Computed values

When a (11-20)-oriented AlB2-type ScB$_2$ surface (4.7 Å film) is calculated with LDA (remark: doubtful: it includes the strain energy of another functional's geometry), the γ$_{surf}$ is 3.7 J m⁻².
When AlGa$_5$P$_6$ (space group Cm) is calculated with GGA-PBEsol, the mean atomic volume is 20 Å^3/atom.
When InBi$_2$SbTe$_6$ (space group Cm) is calculated with PBE+D3(BJ), the mean atomic volume is 32 Å^3/atom.
When a (100)-oriented ordered Zr$_{0.25}$Hf$_{0.75}$O$_2$ surface (space group Cmmm) (6.8 Å film) is calculated with r2SCAN+D3(BJ)-ATM (remark: doubtful: it includes the strain energy of another functional's geometry), the γ$_{surf}$ is 1.1 J m⁻².